First-principles data

* HfO₂(1̄11) (monoclinic, clean surface), F atom (in F5W; bonded to W, and to Hf of the surface; F-W 1.98 Å, F-surface Hf 2.17 Å) of the adsorbed product of the step WF6 → WF5* + F*, adsorbed at a surface density of 0.76 × 10¹⁴ per cm²: r2SCAN ΔSCF on r2SCAN+rVV10 geometries (remark: its lab check passed, but had no case like this; the product may have lower forms) binding energy E_b of the fluorine 1s level with respect to the vacuum level of the surface without adsorbates (calibrated to one measured line) 691.08 eV